When TlHoSiS4 in P21/m is calculated with r2SCAN+rVV10, the Vzz(Tl) is 6.52 ×10²¹ V/m², the EFG asymmetry (Tl) is 0.10, the Vzz(Si) is -1.08 ×10²¹ V/m² and the EFG asymmetry (Si) is 0.28.
We ran r2SCAN on Zr2AuGe2 in P4/mbm and found that its Vzz(Zr) is 3.20 ×10²¹ V/m², its EFG asymmetry (Zr) is 0.71, its abs(CQ) for Zr is 13.6 MHz, its highest nuclear quadrupole resonance frequency of zirconium is 3.78 MHz, its Vzz(Ge) is -11.2 ×10²¹ V/m² and its EFG asymmetry (Ge) is 0.11.
We ran r2SCAN on RuRh2Zn in P4/mmm and found that its Vzz(Zn) is -1.47 ×10²¹ V/m², its EFG asymmetry (Zn) is 0.00, its abs(CQ) for Zn is 4.34 MHz and its highest nuclear quadrupole resonance frequency of zinc is 1.30 MHz.
When NaPbAlF6 in P-31c is calculated with r2SCAN, the Vzz(Al) is 0.091 ×10²¹ V/m², the EFG asymmetry (Al) is 0.00, the abs(CQ) for Al is 0.323 MHz, the highest nuclear quadrupole resonance frequency of aluminum is 0.097 MHz, the Vzz(F) is 6.99 ×10²¹ V/m² and the EFG asymmetry (F) is 0.36.